First-principles data

When the thermal ALD process for NbSi2 with NbBr5 as the first precursor and Si3H8 as the second reactant on Si-terminated NbSi2(10-12) (doses: 10 Pa for 2 s then 100 Pa for 10 s, with 5 s purges) is calculated with a mean-field microkinetic model on RPBE//rev-vdW-DF2 (worse than guessing on published processes) (remark: this model missed its lab check; some by-products' volatility is assumed; saturation is unsure, as dense layers rebuild the surface; no growth of NbSi2; that may be false, as this functional puts deposition too far uphill), the net Nb deposition per ALD cycle at 100 °C is 0.00 atoms/nm² and the net Si deposition per ALD cycle at 100 °C is -0.0052 atoms/nm².